* Pt3Au2 (P-3m1), Ag substituting for Au, 1 in 14: r²SCAN substitution energy -0.30 eV
* Al2ScYN4 (R3m, #160), Sr_Y center, 1 in 4: MACE-MPA-0 (machine-learned potential) substitution energy 3.03 eV